First-principles data

formula; case; theory; remark; result
tetragonal (P42/nmc) HfO2 with Gd on 6.25% of the cation sites, Ce on 3.12% of the cation sites and compensating vacancies on 1.56% of the O sites; stress-free, one quasi-random Hf29Gd2CeO63 cell; DFT (r2SCAN); "not checked against measurements; the tetragonal cell is distorted, and is tetragonal only on average; the cell is held, and may deform if free"; one third of the trace of the optical dielectric tensor 4.74
antiparallel bilayer of MoSe2 in AbA BaB stacking; sites lettered from the bottom, anions in capitals; DFT (LDA); not checked against measurements; "vertical separation between the closest atomic planes of neighboring layers 3.046 Å; interlayer shear phonon frequency with the layers treated as rigid 20.7 cm-1; rigid-layer breathing mode frequency 32.5 cm-1"
free pair of neutral indium and thallium atoms; lowest electronic state found, classical scattering by the repulsive part of the potential, by centre-of-mass energy; scalar-relativistic PBE0; not checked against measurements; "elastic momentum-transfer cross section Q_m at 100 eV 5.87 Å²; elastic momentum-transfer cross section Q_m at 300 eV 3.88 Å²; elastic momentum-transfer cross section Q_m at 1000 eV 2.23 Å²; elastic momentum-transfer cross section Q_m at 3000 eV 1.25 Å²"
rhombohedral MoS2; zirconium substituting for molybdenum (ZrMo); hybrid DFT (HSE06); a further charge may be stable; "max. stable charge state q 0.00 e; minimum stable charge q_min -2 e"
gas-phase dissociative ionization e⁻ + n-Si4H10 → SiH3SiH2SiH2 + SiH3⁺ + 2 e⁻; parent molecule: tetrasilane; B2GP-PLYP-D3(BJ)//ωB97X-D3(BJ); not checked against measurements; reaction threshold energy from thermochemistry at 0 K 11.15 eV
M-phase (P21/c) HfO2 (-101) film with 8 layers of metal ions and vacuum on both sides; with 4 H2O taken up on each face per 35 Å² cell; r²SCAN+rVV10; not checked against measurements; "⟨M–O⟩ bond length of 3-coordinated surface O atoms 2.09 Å; ⟨q_Bader⟩ of surface O_3c -1.30 e; mean OH–cation bond distance for surface OH with 1 cation neighbour 2.14 Å; average q_Bader of surface OH bound to 1 cation -0.71 e; average M–OH bond length for surface OH coordinated to 2 cations 2.23 Å; mean QTAIM charge of surface OH with 2 nearest-neighbour cations -0.71 e"
bcc Ta; interstitial fluorine (F_i) diffusion, path: the lowest for long-range travel; DFT-PBEsol; this method missed its lab check; "activation energy for migration under hydrostatic strain, volume change -1.5% 0.467 eV; activation energy for migration under hydrostatic strain, volume change +1.5% 0.409 eV; migration energy at -2% biaxial strain in the (110) plane for the most favorable orientation 0.491 eV; migration energy at +2% biaxial strain in the (110) plane for the most favorable orientation 0.437 eV; minimum hopping barrier among orientations at ε = -1% under uniaxial stress σ ∥ [100] 0.454 eV; minimum hopping barrier among orientations at ε = +1% under uniaxial stress σ ∥ [100] 0.484 eV"
gas-phase reaction Fe(C2H4)(CO)4 → Fe(CO)4 + C2H4; -; a collision-limit estimate on ωB97M(2)//PBE0-D3(BJ); "not checked against measurements; far from the other functionals; a ground state's spin is unsure"; "log₁₀ of the upper-bound high-pressure-limit rate coefficient in s⁻¹ at 200 °C -4.4; log₁₀ of the upper-bound high-pressure-limit rate coefficient in s⁻¹ at 300 °C -0.2; log₁₀ of the upper-bound high-pressure-limit rate coefficient in s⁻¹ at 400 °C 2.7"
Al substituting for Sc at the Σ5 (210)[001] symmetric tilt grain boundary in L12 Al3Sc; one antisite atom per 1.12 nm²; RPBE; "not checked against measurements; the antisite atom relaxes over 1 Å off that site"; lowest segregation energy, referenced to a substitutional site in bulk Al3Sc (negative values favour segregation) -0.34 eV
melt-quenched amorphous InGaZnO4 (quench rate 270 K/ps); "O atom (bonded to 2 In and 1 Ga; 3.39 Å from the defect) at interstitial H (charge -1; as a hydroxyl; nearest metals Ga at 2.3 Å, Ga at 2.6 Å, In at 2.9 Å, Ga at 2.9 Å and Zn at 3.0 Å)"; DFT (r2SCAN); "such values missed their lab check; a learned potential made the glass; metals trap two of the electrons, and in HSE06 such forms are almost never as stable as charge +1; includes a lasting rearrangement of the glass"; "¹⁷O C_Q 5.79 MHz; electric field gradient asymmetry parameter 0.17"
gas-phase reaction Mo(NtBu)2I2 → Mo(NtBu)2I + I; -; a collision-limit estimate on PBE0-D3(BJ); not checked against measurements; "log₁₀ of the upper-bound high-pressure-limit rate coefficient in s⁻¹ at 200 °C -14.3; log₁₀ of the upper-bound high-pressure-limit rate coefficient in s⁻¹ at 300 °C -8.7; log₁₀ of the upper-bound high-pressure-limit rate coefficient in s⁻¹ at 400 °C -4.8"
Σ65 (810)[001] symmetric tilt grain boundary in diamond-cubic Si; -; DFT-PBEsol; from thin grains and few k-points, so it can be tenths of an eV off; "highest occupied level relative to the bulk valence band maximum -0.03 eV; lowest unoccupied level minus the bulk CBM 0.04 eV"